Cs2RbWO3F3 (R3) by DFT-PBEsol (remark: doubtful) → hole conductivity effective mass (directional harmonic mean) 5.361 m₀
indium aluminum oxide InAlO3 (R3m, #160) by DFT (LDA) (remark: doubtful) → hole conductivity effective mass (directional harmonic mean) 1.432 m₀
thallium lead chloride Tl2PbCl6 (P-3m1, #164) by mBEEF (remark: doubtful) → hole conductivity effective mass (directional harmonic mean) 2.239 m₀
lead cadmium tin sulfide PbCdSn2S4 (C2/m, #12) by DFT-r2SCAN → hole conductivity effective mass (directional harmonic mean) 0.219 m₀
Ge4S7O (Cm, #8) by DFT (LDA) → hole conductivity effective mass (directional harmonic mean) 0.502 m₀
Mg4GeS5 (I4, #79) by DFT-PBEsol → hole conductivity effective mass (directional harmonic mean) 0.237 m₀, G_VRH 50.43 GPa, VRH Young's modulus 123.8 GPa, elastic constant C11 151.8 GPa, elastic constant C12 43.29 GPa
Cs2AgAuTiS4 (C222, #21) by rVV10 → hole conductivity effective mass (directional harmonic mean) 0.813 m₀
NbV2Mn3Al6 intermetallic (Imm2, #44) by HISS (remark: doubtful) → hole conductivity effective mass (directional harmonic mean) 0.323 m₀
Zn2BiSbO6 (R-3, #148) by DFT-r2SCAN → hole conductivity effective mass (directional harmonic mean) 1.238 m₀
lanthanum scandium lutetium oxide LaSc2LuO6 (P3m1, #156) by DFT-r2SCAN → hole conductivity effective mass (directional harmonic mean) 1.487 m₀
Ag2ZnGeS4 (I-42m, #121) by optPBE-vdW → hole conductivity effective mass (directional harmonic mean) 0.266 m₀
indium aluminum arsenide In4AlAs5 (I-4m2, #119) by DFT-r2SCAN → hole conductivity effective mass (directional harmonic mean) 0.087 m₀
BaNiZnBr6 (P312) by WC (remark: doubtful) → hole conductivity effective mass (directional harmonic mean) 1.992 m₀
lanthanum lutetium niobium oxide LaLuNb2O8 (I-4, #82) by DFT (LDA) (remark: doubtful) → hole conductivity effective mass (directional harmonic mean) 1.895 m₀
HfSeH2 (R-3m, #166) by rVV10 → hole conductivity effective mass (directional harmonic mean) 0.547 m₀, G_VRH 31.11 GPa, VRH Young's modulus 78.85 GPa, elastic constant C11 181.1 GPa, elastic constant C12 55.51 GPa
lead molybdenum oxide Pb3MoO6 (R-3, #148) by DFT-r2SCAN → hole conductivity effective mass (directional harmonic mean) 0.540 m₀